Calculated properties

One impact of a neutral 80 eV Ar atom on graphite(0001) (incident along the normal, aimed at a point 0.1 Å from the middle of the widest gap between the top atoms, on a line that passes 1.32 Å from C at the top and 1.36 Å from C at the top, slab at 0 K, depths below the host's highest atom, negative above it) was studied in r2SCAN molecular dynamics (remark: one trajectory, not a mean), where its r(projectile–nearest atom) at t = 0.7 fs equals 3.43 Å, its r(projectile–nearest atom) at t = 4 fs equals 2.84 Å, its r(projectile–nearest atom) at t = 7.3 fs equals 2.29 Å, its r(projectile–nearest atom) at t = 10.8 fs equals 1.84 Å, its r(projectile–nearest atom) at t = 13.1 fs equals 1.66 Å and its r(projectile–nearest atom) at t = 14.9 fs equals 1.60 Å.
One impact of a neutral 25 eV Ar atom on β-Si3N4(0001) with 6.0 NH2 and 6.0 NH per nm², after 4.0 exchanges per nm² of NH2 for Cl (incident along the normal, on a line that passes 1.45 Å from Cl 0.3 Å above the top and 1.65 Å from H 0.8 Å below the top, slab at 0 K, depths below the host's highest atom, negative above it) was studied in r2SCAN molecular dynamics (remark: one trajectory, not a mean), where its r(projectile–nearest atom) at t = 41.4 fs equals 1.84 Å, its r(projectile–nearest atom) at t = 44.1 fs equals 1.87 Å, its r(projectile–nearest atom) at t = 96 fs equals 2.30 Å, its r(projectile–nearest atom) at t = 159.1 fs equals 2.13 Å, its r(projectile–nearest atom) at t = 202.6 fs equals 2.49 Å and its r(projectile–nearest atom) at t = 262.6 fs equals 3.24 Å.
One impact of a neutral 35 eV Ar atom on bare MgO(100) slab (incident along the normal, aimed at a point 0.1 Å from the middle of the widest gap between the top atoms, on a line that passes 1.40 Å from O at the top and 1.45 Å from Mg at the top, slab at 0 K, depths below the host's highest atom, negative above it) was studied in r2SCAN molecular dynamics (remark: one trajectory, not a mean), where its r(projectile–nearest atom) at t = 1 fs equals 4.02 Å, its r(projectile–nearest atom) at t = 6 fs equals 3.42 Å, its r(projectile–nearest atom) at t = 11 fs equals 2.84 Å, its r(projectile–nearest atom) at t = 16 fs equals 2.31 Å, its r(projectile–nearest atom) at t = 21.4 fs equals 1.91 Å and its r(projectile–nearest atom) at t = 25.1 fs equals 1.75 Å.
Within r2SCAN molecular dynamics, one impact of a neutral 25 eV Ar atom on clean Si(100)-p(2×2) with buckled dimers (75° from the surface normal, b = 0.90 Å from Si (at the top) and b = 1.96 Å from Si (0.7 Å below top), T_slab = 0 K, depth below the uppermost host atom, negative above) (remark: one trajectory, not a mean) is found to have a r(projectile–nearest atom) at t = 152.1 fs of 3.85 Å.
One impact of a neutral 25 eV Ar atom on initially bare TiN(100), after adding 8.4 O per nm² (incident along the normal, aimed at a point 0.1 Å from the highest Ti atom, on a line that passes 0.10 Å from Ti at the top and 1.90 Å from O 0.2 Å above the top, slab at 0 K, depths below the host's highest atom, negative above it) was studied in r2SCAN molecular dynamics (remark: one trajectory, not a mean), where its r(projectile–nearest atom) at t = 44.8 fs equals 2.45 Å, its r(projectile–nearest atom) at t = 63.7 fs equals 2.92 Å and its r(projectile–nearest atom) at t = 82 fs equals 3.53 Å.
One impact of a neutral 25 eV Ar atom on hydroxylated monoclinic HfO2(001), with 7.6 bridging OH per nm², after adding 7.6 HF per nm² (incident along the normal, aimed at a point 0.1 Å from the highest Hf atom, on a line that passes 0.70 Å from F at the top and 1.99 Å from H at the top, slab at 0 K, depths below the host's highest atom, negative above it) was studied in r2SCAN molecular dynamics (remark: one trajectory, not a mean), where its r(projectile–nearest atom) at t = 78.7 fs equals 2.21 Å, its r(projectile–nearest atom) at t = 96.8 fs equals 2.48 Å, its r(projectile–nearest atom) at t = 113.6 fs equals 2.47 Å, its r(projectile–nearest atom) at t = 145.9 fs equals 3.07 Å and its r(projectile–nearest atom) at t = 162.1 fs equals 3.07 Å.
One impact of a neutral 15 eV Ar atom on bare W(110) plus 14.2 F/nm² (incident along the surface normal, path 1.68 Å from F at 1.6 Å above the top and 1.37 Å from F at 1.3 Å above the top, substrate at 0 K, depths relative to the highest host atom, positive downward) was studied in r2SCAN molecular dynamics (remark: one trajectory, not a mean), where its r(projectile–nearest atom) at t = 1.3 fs equals 3.26 Å, its r(projectile–nearest atom) at t = 8.9 fs equals 2.72 Å, its r(projectile–nearest atom) at t = 16.6 fs equals 2.27 Å, its r(projectile–nearest atom) at t = 26.2 fs equals 1.90 Å, its r(projectile–nearest atom) at t = 40.2 fs equals 2.26 Å and its r(projectile–nearest atom) at t = 57.2 fs equals 1.97 Å.
One impact of a neutral 50 eV Ar atom on half-monolayer O on Mo(110), (2×1) structure with O in threefold-coordinated hollow sites (incident 75° off normal, on a line 1.77 Å from O 1.1 Å above the top and 0.94 Å from O 1.1 Å above the top, slab at 0 K, depth measured down from the highest host atom, negative above it) was studied in r2SCAN molecular dynamics (remark: one trajectory, not a mean), where its r(projectile–nearest atom) at t = 0.8 fs equals 3.37 Å, its r(projectile–nearest atom) at t = 5 fs equals 3.18 Å, its r(projectile–nearest atom) at t = 9.2 fs equals 3.11 Å, its r(projectile–nearest atom) at t = 13.4 fs equals 3.18 Å, its r(projectile–nearest atom) at t = 17.6 fs equals 3.37 Å and its r(projectile–nearest atom) at t = 21.7 fs equals 3.54 Å.
One impact of a neutral 5 eV O atom on reconstructed variant of F-bearing amorphous SiO₂ (0° incidence (along the normal), aimed 0.1 Å from the top Si atom, passing an F 0.8 Å above the top at 0.89 Å and an Si 0.4 Å below the top at 0.10 Å, slab temperature 0 K, depths from the uppermost host atom, positive into the slab) was studied in r2SCAN molecular dynamics (remark: one trajectory, not a mean; a learned potential made the glass), where its r(projectile–nearest atom) at t = 1.2 fs equals 2.85 Å, its r(projectile–nearest atom) at t = 9.3 fs equals 2.26 Å, its r(projectile–nearest atom) at t = 17.7 fs equals 1.73 Å, its r(projectile–nearest atom) at t = 21.9 fs equals 1.61 Å, its r(projectile–nearest atom) at t = 30.7 fs equals 1.72 Å and its r(projectile–nearest atom) at t = 45 fs equals 1.70 Å.